Computed values

DFT (r2SCAN) predicts that YGe2NbO8 in I-4m2 has an electron effective mass m* of 2.25 m_e.